Simulation summary

α-cristobalite SiO2(101) with 4.9 single silanols per nm², etch step (*O)3SiF + CF4(g) → (*O)2SiF2 + *OCF3 (CF4 breaking the Si-O back bond), 1.63 nm² cell by RPBE//r²SCAN+rVV10 (remark: r2SCAN+rVV10 missed its lab check on barriers) -> intrinsic activation barrier (referenced to the adsorbed reactants) 3.73 eV, saddle-point energy relative to the separated-reactant asymptote 3.86 eV, reverse barrier 2.44 eV, effective barrier (largest energy rise from an earlier to a later state along the pathway) 3.86 eV
Si(111) terminated with one H per outermost Si atom, etch step (*Si)GeCl3 + HF(g) → *SiH + GeCl3F(g) (HF breaking the last Ge-Si back bond), 1.15 nm^2 surface supercell by rev-vdW-DF2//r²SCAN+rVV10 (remark: r2SCAN+rVV10 missed its lab check on barriers) -> ΔE‡ relative to the adsorbed state 2.23 eV, saddle-point energy relative to the separated reactants 1.99 eV, energy barrier of the back reaction from the adsorbed products 1.83 eV